{"compound": "TiRhAl", "space_group": "P-62m, no. 189", "method": "r²SCAN", "interband ε2 averaged over 800–2500 nm": 37}
{"compound": "Zr10Ga6C", "space_group": "P-31m, no. 162", "method": "r²SCAN", "interband ε2 averaged over 800–2500 nm": 34}
{"compound": "BaRhZnGa2", "space_group": "P4/mmm", "method": "r²SCAN", "interband ε2 averaged over 800–2500 nm": 8.2}
{"compound": "Zr5Ga3S", "space_group": "P6_3/mcm, no. 193", "method": "r²SCAN", "interband ε2 averaged over 800–2500 nm": 30}
{"compound": "IrPt3Si4", "space_group": "Pm, no. 6", "method": "r²SCAN", "interband ε2 averaged over 800–2500 nm": 9.1}
{"compound": "HfNb6Sn6", "space_group": "P6/mmm, no. 191", "method": "r²SCAN", "interband ε2 averaged over 800–2500 nm": 39}
{"compound": "NbV3C2", "space_group": "Imma", "method": "r²SCAN", "interband ε2 averaged over 800–2500 nm": 37}
{"compound": "YRuIrGa2", "space_group": "I-4m2, no. 119", "method": "r²SCAN", "interband ε2 averaged over 800–2500 nm": 46}
{"compound": "Y2Ni3PtP4", "space_group": "P-4m2, no. 115", "method": "r²SCAN", "interband ε2 averaged over 800–2500 nm": 30}
{"compound": "HfTa3N6", "space_group": "P2_1/m, no. 11", "method": "r²SCAN", "interband ε2 averaged over 800–2500 nm": 9.9}
{"compound": "LaNiIn", "space_group": "C2/m, no. 12", "method": "r²SCAN", "interband ε2 averaged over 800–2500 nm": 31}
{"compound": "Sc2Rh5Sn", "space_group": "Pbam, no. 55", "method": "r²SCAN", "interband ε2 averaged over 800–2500 nm": 38}
{"compound": "PdPt3Cu2", "space_group": "Fddd, no. 70", "method": "r²SCAN", "interband ε2 averaged over 800–2500 nm": 79}
{"compound": "Lu3Ni2Ge3", "space_group": "Cmcm, no. 63", "method": "r²SCAN", "interband ε2 averaged over 800–2500 nm": 30}
{"compound": "Zr3Ti2Zn3", "space_group": "Immm, no. 71", "method": "r²SCAN", "interband ε2 averaged over 800–2500 nm": 37}
{"compound": "PtCu15Au4", "space_group": "P4/mmm, no. 123", "method": "r²SCAN", "interband ε2 averaged over 800–2500 nm": 46}